Computed values

SrTa2N4 in Pnma was studied in r²SCAN+rVV10, where its density equals 9.65 g/cm³, its energy above competing phases equals -50 meV/atom and its cohesive energy equals 6.80 eV/atom. Cs2RbCuWTeS4 in P2_1/m was studied in r²SCAN+rVV10, where its density equals 4.12 g/cm³ and its cohesive energy equals 3.98 eV/atom.